GGA-PBEsol gives RbBaP (F-43m) a mean atomic volume of 38 A^3/atom. r²SCAN gives 2H-silver gallium oxide a computed bandgap energy of 1.1 eV. When AgGaO2 (β, cristobalite type) is measured, the band gap is 2.18 eV. WC predicts that B1 C1 Co1 Sc1 (#25) (2 + 2 superlattice) (remark: doubtful: it includes the strain energy of another functional's geometry) has a formation energy of -0.4 eV/atom. GGA-PBEsol gives ordered LaGe₀.₂₅Si₀.₇₅ (#25) a formation energy of -0.8 eV/atom.